Calculated properties

ωB97M-V//ωB97X-D3(BJ) run on gaseous Cr(PF3)3, name: tris(trifluorophosphine)chromium (remark: a ground state's spin is unsure) finished: electronic energy of the singlet state with respect to the quintet state = 0.14 eV